DFT results

Crystal  Space group  System  Method  Remark  Result
bilayer of GaSe-type In2SSe (S-In-In-Se from the bottom) midway between AbbA BaaB and AbbA CbbC stacking  -  stacking listed bottom to top, anions in uppercase  HSE06-D3(BJ) on r2SCAN+rVV10 geometries  not checked against measurements; sensitive to the layer spacing, which this method didn't relax  total energy relative to AbbA BaaB stacking 23.58 meV per unit cell
surface-chlorinated monoclinic HfO2(-111) (Cl coverage: 9.2 atoms/nm²)  -  ligand transfer Cl* + Htfac → tfac* + HCl (tfac = trifluoroacetylacetonate), which hands tfac to a top Hf atom (originally bonded to 4 O and 3 Cl), 1.31 nm² slab cell  r2SCAN+rVV10  this method missed its lab check on barriers; a far lower form of the product probably exists; a higher saddle may lie on the way; a lower path may exist; includes the strain of a crowded layer  reverse reaction barrier with the products still adsorbed 0.71 eV
SiH3SiH2 adsorbed on Co/Si-terminated CoSi(100) precovered with 8.5 Cl per nm²  -  1.17 nm² cell  rev-vdW-DF2  this method missed its lab check on clean surfaces; the surface itself rearranges; the layer rearranges into a higher form than its reference, and a lower one may exist  energy of formation from SiH4(g) and H2(g) 0.47 eV; change in adsorption energy relative to the clean surface (positive = weaker binding) 2.90 eV
nickel disilicide  No. 225  interstitial H (H_i), a further low-energy defect structure, 1 Ni adjacent to the H atom, which lies 1.57 Å from the closest ideal Ni site  PBEsol on rescaled r2SCAN geometries  not checked against measurements  energy above the r2SCAN ground-state configuration (H coordinated by 8 Si and 6 Ni, ZPE not included) 0.25 eV
amorphous SiO2 surface bearing 1.4 free OH groups per square nanometer  -  etch step (*O)2SiF2 + H2O(g) → (*O)SiF2(OH) + *OH (H2O breaking the Si-O back bond; once the site has reacted with 1 HF), at the Si atom initially bonded to two F (1.58, 1.58 Å) and two O (1.59, 1.61 Å), 1.61 Å bond cleaved, 1.45 nm² surface cell  transition-state theory on RPBE//r2SCAN+rVV10  r2SCAN+rVV10 missed its lab check on barriers; one patch of a glass that a learned potential made; one site of one small amorphous model; the surface is metastable, as it has a lower form  base-10 logarithm of the reaction rate in s⁻¹ per unoccupied site, starting from the gaseous reactant at 1 Torr and 25 °C -23.4; base-10 logarithm of the reaction rate in s⁻¹ per unoccupied site, starting from the gaseous reactant at 1 Torr and 250 °C -12.7; base-10 logarithm of the reaction rate in s⁻¹ per unoccupied site, starting from the gaseous reactant at 1 Torr and 600 °C -6.8
C on O's site with added H near the interface of amorphous SiO2 on amorphous InGaZnO4 (model 2)  -  3.7 Å into the amorphous InGaZnO4 from interface 1  HSE06  one site in one model  M_tot (spin) for charge state 0 1 μB; largest atomic Hirshfeld spin population, on C, charge state 0 0.58 μB
amorphous In-Ga oxide (In:Ga = 2:1)  -  O atom (bonded to 2 In and 2 Ga; 3.07 Å from the defect) at an O vacancy (charge 0; the missing O was bonded to 4 In; nearest metals In at 1.7 Å, In at 1.9 Å, In at 2.3 Å, In at 2.4 Å and Ga at 3.5 Å)  HSE06 on r2SCAN geometries  such values missed their lab check; a learned potential made the glass; it may ionize in a larger cell  C_Q (e²qQ/h) of ¹⁷O 2.34 MHz
first intermediate in the aqueous cleavage of the Si-O bond of Si(OSi(OH)3)F2-OSi(OH)3 (a cluster model of SiO2) by water (helped by H3PO4)  -  3 further explicit waters, etchant at 1 mol/L, associative path; at this point: adduct  ωB97M-V/SMD//B3LYP-D4  -  Si(central)–O(leaving) Wiberg index 0.69; IAO net charge q(Si) of the central atom 2.00 e; IAO atomic charge on the departing O atom -1.02 e